Calculated properties

Calculations on Ag2InGa2 intermetallic (space group No. 12) with DFT-r2SCAN yield a lightness in the CIE L*a*b* color space of 89, a colour parameter a* of -1, a b* value of -3 and a C* (CIELAB color) of 3.
Calculations on SrMg2InSn2 (space group P-3m1) with DFT-r2SCAN yield a lightness in the CIE L*a*b* color space of 85, a colour parameter a* of -2, a b* value of 1 and a C* (CIELAB color) of 2.